{"formula": "quartz (SiO2)", "sg": "P3221", "case": "H_i-F_O complex, charge 0, atom: F with 1 Si at 1.59 Å, part of the defect", "xc": "r2SCAN ΔSCF", "remark": "such values missed their lab check, which had only other elements", "F 1s XPS chemical shift vs. F on the O site (q = +1) [eV]": -3.91, "initial-state term of ΔE_B(F 1s) (reference: F on the O site, defect charge +1) [eV]": -4.10, "final-state contribution to the F 1s core-level shift relative to F on the O site in charge state +1 [eV]": 0.19}